Computed values

compound	symmetry	functional	CIE 1976 lightness	CIE a*	CIELAB b*	C*
Zn2Rh5Hf	I4/mmm	r2SCAN	84	-3	4	5